{"compound": "β-Si3N4(0001) functionalized with NH2 at 6.0/nm² and NH at 6.0/nm²", "system": "loss peak (mostly the Mo-N stretch of N bonded to Mo and Si) in the infrared difference spectrum (after less before, reacting groups only, field normal to the surface, 20 cm-1 line width) of the step N-MoF5* + N2H4 → N-MoF4(NHNH2)* + HF (earlier: MoF6 binds at N-H and loses F as HF; one surface proton had also moved), slab model with a cell area of 1.5 nm²", "method": "r²SCAN+rVV10", "remark": "not checked against measurements; the product may have lower forms", "IR band strength lost per cell, taken as that of one line with the same peak amplitude [km/mol]": 170}
{"compound": "α-cristobalite SiO2(101) surface with 4.9 single silanol groups per nm²", "system": "loss peak (mostly the O-H stretch of weakly hydrogen-bonded OH bonded to Si) in the infrared difference spectrum (after less before, reacting groups only, field normal to the surface, 20 cm-1 line width) of the step O-H* + SiMe2(NMe2)2 → O-SiMe2(NMe2)* + HNMe2, slab model with a cell area of 1.6 nm²", "method": "r²SCAN+rVV10", "remark": "not checked against measurements; the product may have lower forms", "IR band strength lost per cell, taken as that of one line with the same peak amplitude [km/mol]": 30}